Simulation summary

trigonal LiCeCu<sub>2</sub>As<sub>2</sub> (P-3m1, #164); r2SCAN (remark: the magnetic order is undecided); net magnetic moment 0.17 μB/atom
monoclinic GeSb<sub>3</sub>Te<sub>6</sub> (P2<sub>1</sub>/m, #11); r2SCAN+rVV10; surface energy of the lowest termination of the easiest face 0.18 J/m²; work function of the lowest termination of the easiest face 4.83 eV
monoclinic TlFeSe<sub>2</sub> (C2/m, #12); r2SCAN; density 6.38 g/cm³; energy above competing phases -68 meV/atom; cohesive energy 3.44 eV/atom
quartz (SiO<sub>2</sub>) (P3<sub>2</sub>21, #154); HSE06; computed band gap 7.78 eV; vs experimental value: band gap = 9.0 eV (quartz, approximate)